Calculated properties

When ZnAlAsSe (space group No. 160) is calculated with derived from AMSET without the carriers' screening of phonons (r2SCAN's bands fitted to HSE06's, with spin-orbit coupling), and from the phonons' Boltzmann equation (r2SCAN), the peak figure of merit with electrons at 900 K for the lattice scaled from 300 K is 0.222.

We ran DFT (r2SCAN) on Er2SnC (space group No. 194) (remark: 4f levels left out) and found that its computed band gap is 0.00 eV.